Simulation summary

According to r2SCAN+rVV10, the reaction imidazole → N2C3H3* + H* (by N-H scission, opening one of the surface's Si-O bonds) on amorphous SiO2 with 4.1 OH per nm² (1.45 nm² cell) (remark: this method missed its lab check on barriers; one patch of a glass that a learned potential made; the slab has a lower form) has an activation barrier (from the adsorbed state) of 2.27 eV and a transition-state energy (relative to the separated reactants) of 0.98 eV.

At the rev-vdW-DF2//r2SCAN+rVV10 level, the reaction SiH3CH3(g) → SiH3* + CH3* (dissociative adsorption) at two neighbouring top atoms (bare Si and bare Si) on H/Si(111) surface, H-covered everywhere but the reaction site (A = 1.15 nm² per surface cell) (remark: r2SCAN+rVV10 missed its lab check on barriers) shows an activation barrier (from the adsorbed state) of 1.01 eV, a transition-state energy (relative to the separated reactants) of 0.48 eV, a reverse barrier of 3.06 eV and an overall barrier (largest rise from any state to a later one) of 1.01 eV.

According to HSE06-D3(BJ)//r2SCAN+rVV10, the etch step (*Si)2GeF2 + HF(g) + H2O(g) → (*Si)GeF3 + *SiH + H2O(g) (HF breaking the Ge-Si back bond, with H2O as the proton's relay; once the site has reacted with 1 HF) on Si₀.₅Ge₀.₅(100)-(2×1) surface, each dimer atom capped by one H (reactant-state bonds at one Ge centre: r(Ge–F) = 1.74/1.76 Å, r(Ge–Si) = 2.39/2.39 Å, cell area = 1.22 nm²) (remark: r2SCAN+rVV10 missed its lab check on barriers; a lower path may exist; one random arrangement of the alloy) has an activation barrier (from the adsorbed state) of 2.07 eV, a transition-state energy (relative to the separated reactants) of 1.19 eV and a reverse barrier (from the adsorbed products) of 1.37 eV.

At the HSE06-D3(BJ)//r2SCAN+rVV10 level, the reaction N-H* + EtI → N-C2H5* + HI (EtI = iodoethane) on amorphous Si3N4 with 4.3 NH2 and 4.3 NH per nm² (1.16 nm² cell) (remark: r2SCAN+rVV10 missed its lab check on barriers; its edge-sharing tetrahedra may be unusually reactive; one patch of a glass that a learned potential made; the slab has a lower form) shows an activation barrier (from the adsorbed state) of 1.38 eV and a transition-state energy (relative to the separated reactants) of 0.67 eV.

At the ωB97M-V//r2SCAN+rVV10 level, the reaction C5H13O2Si* + H2O → C5H14O3Si + H* at a full inhibitor layer of trimethoxy(propyl)silane (bound by Si(nPr)(OMe)3 + H* → SiC5H13O2* + CH4O; 2.5 per nm²) on amorphous HfO₂ film surface with an areal OH density of 6.7/nm² (A = 1.19 nm² per cell) (remark: r2SCAN+rVV10 missed its lab check on layers' densities and losses; a higher saddle may lie on the way; one patch of a glass that a learned potential made) shows an activation barrier (from the adsorbed state) of 1.63 eV and a transition-state energy (relative to the separated reactants) of 0.91 eV.

At the r2SCAN+rVV10 level, the ligand transfer F* + SiHCl(CH3)2 → H* + SiFCl(CH3)2, which hands H to a top Al atom (originally bonded to 3 O and 3 F) on fluorinated α-phase Al₂O₃(0001) with 15.3 F per square nanometre (surface area of 1.37 nm² per cell) (remark: this method missed its lab check on barriers) shows an activation barrier (from the adsorbed state) of 3.00 eV, a transition-state energy (relative to the separated reactants) of 2.71 eV, a reverse barrier (from the adsorbed products) of 2.32 eV and an overall barrier (largest rise from any state to a later one, desorption included) of 3.00 eV.